Formula	Symmetry	Method	Result
delta-TiCu	-	DFT-r2SCAN	in-plane ρ_0 × λ (⊥ c) 4.881 10⁻¹⁶ Ω m²; ρλ along the c-axis 6.837 10⁻¹⁶ Ω m²
Cs2NaVCl6	Fm-3m	DFT-r2SCAN	magnetization M 0.20 μ_B/atom